Task: estimate the rev-vdW-DF2 result for the reaction IrCp(CO)2* + O* → Ir(cyclo[CCHCHCHCH])(CO)2* + OH* on Ir(111) precovered with 7.4 O per nm² (lateral cell area: 1.61 nm²).
Answer: C-H bond length in the transition state (breaking bond) 1.27 Å, H-O separation at the saddle point for the nascent bond 1.27 Å, TS imaginary mode frequency with a frozen slab (absolute value) 854 cm-1, net QTAIM charge on the adsorbate in the transition state -0.36 e and zero-point energy contribution to the forward activation barrier -0.14 eV

Task: estimate the rev-vdW-DF2 result for the reaction Rh(EtCp)(cod)* → Rh(cyclo[C(CHCH3)CHCHCHCH])(cod)* + H* on Rh(211) precovered with 1.1 (EtCp) per nm² (1.78 nm² cell, cod: 1,5-cyclooctadiene).
Answer: C-H bond length in the transition state (breaking bond) 1.56 Å, TS imaginary mode frequency with a frozen slab (absolute value) 786 cm-1, net QTAIM charge on the adsorbate in the transition state -0.34 e and zero-point energy contribution to the forward activation barrier -0.20 eV

Q: What does rev-vdW-DF2 give for HCHO* dissociation to HCO* + H* on CH₂CHCHCH₂/Ru(0001) with 2.0 CH₂CHCHCH₂ species/nm² (lateral cell area: 1.02 nm²)?
A: The C-H bond length in the transition state (breaking bond) is 1.51 Å, the TS imaginary mode frequency with a frozen slab (absolute value) is 751 cm-1, the net QTAIM charge on the adsorbate in the transition state is -0.70 e and the zero-point energy contribution to the forward activation barrier is -0.14 eV.